First-principles data

HSE06+SOC gives electron carriers in silver orthophosphate (Ag₃PO₄) in C2/c a Seebeck coefficient at 900 K (doping 1e+18 per cm³) of -563 μV/K, a Seebeck coefficient at 900 K (doping 1e+19 per cm³) of -366 μV/K and a Seebeck coefficient at 900 K (doping 1e+20 per cm³) of -180 μV/K.